DFT results

crystal & space group & method & remark & result & experiment \\
\hline
CuRhAg$_{2}$ & P4mm & HSE06 & doubtful: it includes the strain energy of another functional's geometry & formation energy from the elements 0.12 eV atom⁻¹ & - \\
NaCaP & P4/nmm & PET-MAD-S 1.6 (machine-learned potential) & - & mean atomic volume 22.9 Å³/atom & - \\
LaKSe$_{2}$ & R$\bar{3}$m & r²SCAN & - & mean atomic volume 32.5 Å³/atom & - \\
CuLaOS & P4/nmm & PBEsol+U & - & computed minimum direct energy gap 1.922 eV & band gap = 3.1 eV (ZrCuSiAs type, direct) \\